First-principles data

With ωB97M-V/SMD//B3LYP-D4 with no outer waters, we obtain for the dication [Sc(C6H5O2)(H2O)6]²⁺ in water (pentagonal bipyramidal, singlet, ligand bound by 1 phenolic O, protonated at phenolic O; ligand, in any protonation state: catecholate) a Sc charge in Knizia's intrinsic atomic orbital scheme of 1.43 e, an intrinsic atomic orbital charge on the catecholate ligand of -0.40 e, a mean IAO partial charge on the H₂O ligands of 0.16 e and a charge of the most positive hydrogen atom in the intrinsic atomic orbital basis of 0.441 e.